a-SiO2 functionalized with OH at 4.1 groups/nm², O atom (in a molecule with no bond to the surface; bonded to H and C; accepting an H bond from O, donating an H bond to O) of intact adsorbed MeOH, surface concentration Γ = 0.69 nm⁻² / PBEsol ΔSCF on r2SCAN+rVV10 geometries (remark: its lab check passed, but had no case like this; one small patch, and a learned potential made the glass; the surface is metastable, as it has a lower form) / O 1s XPS peak position on a binding-energy scale zeroed at the adsorbate-free surface's vacuum level and calibrated with one measured line 538.79 eV / O 1s core-level shift with respect to the substrate line 0.63 eV